Ba3SrSi6 (Amm2)
functional: r²SCAN
remark: doubtful: the cell and its end members may not have kept one structure
E_mix (ref. Sr2Si3 and Ba2Si3, both Cmcm): 0.895 meV atom⁻¹

BaSrSi3 (Amm2)
functional: PET-OMat-S (machine-learned potential)
remark: doubtful: the cell and its end members may not have kept one structure
E_mix (ref. Sr2Si3 and Ba2Si3, both Cmcm): 8.145 meV atom⁻¹